Calculated properties

Experimentally, IrO2 (P42/mnm) at ambient pressure has a density of 11.7 g/cm³. Experimentally, IrO2 (rutile, P42/mnm) at ambient pressure has a = 4.49, c = 3.14 Å.
Q: What does PBEsol give for iridium oxide (IrO2) [P4_2/mnm] (pressure: 4.5 GPa)?
A: The lattice constant a is 4.444 Å, the lattice constant c is 3.146 Å, the density is 11.99 g/cm³, the mean distance to the nearest neighbour is 1.942 Å, the shortest distance from Ir to its first shell of neighbours is 1.942 Å and the longest distance from Ir to its first shell of neighbours is 1.979 Å.

Task: estimate the PBE result for intermetallic AlCu [R-3m].
Answer: density of states within about 0.2 eV of the Fermi level 0.310 states/eV per atom, mean Fermi velocity 9.510 10⁵ m/s, Drude plasma energy (mean over directions) 8.300 eV, Drude plasma energy (in the basal plane) 8.713 eV, Drude plasma energy (along c) 7.407 eV and resistivity times mean free path, ρλ (mean over directions) 7.577 10⁻¹⁶ Ω m²

Q: What does PBEsol give for sodium phosphide (NaP3) [R-3m]?
A: The elastic constant C33 is 19.99 GPa, the elastic constant C44 is 1.09 GPa, the Poisson's ratio (Hill average) is 0.442, the longitudinal speed of sound in a polycrystal is 3.130 km/s, the transverse speed of sound in a polycrystal is 1.012 km/s and the elastic Debye temperature is 109.9 K.

Task: estimate the HSE06@PBE result for K2Te [Fm-3m].
Answer: calculated smallest direct gap 3.027 eV

Q: What does RPBE give for intermetallic RuCuAl4 [I422] (remark: doubtful: it includes the strain energy of another functional's geometry)?
A: The energy of formation is -0.30 eV per atom.

Experimentally, unstrained CdS (greenockite, P63mc) has a thermal conductivity of 14 W/(m K) (in the basal plane). Experimentally, unstrained CdS (phase not stated) has a thermal conductivity of 0.2 W/(cm K), or 20 W/(m K) (along c, 300 K, lattice part). Experimentally, unstrained CdS (wurtzite, P63mc) has a thermal conductivity of 0.16 W/(cm K) (298 K).
Q: What does PET-OMAD-S (machine-learned potential) give for zinc-blende CdS [F-43m] (+2.4% biaxial strain in the (001) plane)?
A: The mean lattice thermal conductivity at 300 K is 17.92 W/(m K), the lattice thermal conductivity across the c axis at 300 K is 18.61 W/(m K), the lattice thermal conductivity along the c axis at 300 K is 16.53 W/(m K) and the mean lattice thermal conductivity at 300 K with a single isotope of each element is 18.90 W/(m K).

Measurements on Pt (Fm-3m) find a resistivity of 9.8 μΩ cm (annealed).
Q: What does PBEsol give for Pt?
A: The resistivity at 300 K is 8.3 μΩ cm.

Task: estimate the PW91 result for Ti [Im-3m].
Answer: density of states within about 0.2 eV of the Fermi level 2.160 states/eV per atom and mean Fermi velocity 3.080 10⁵ m/s